First-principles data

Formula; System; Method; Remark; Adsorption energy (negative if bound) [eV]
NO adsorbed on α-cristobalite SiO2(101) with 2.4 × 10¹⁴ OSiMe3 and 2.4 × 10¹⁴ OH per cm²; molecularly adsorbed at 0.61 per nm²; RPBE-D3//r2SCAN+rVV10; "not checked against measurements; one of several forms of this termination; at best metastable, as a reacted form is lower in r2SCAN+rVV10"; -0.20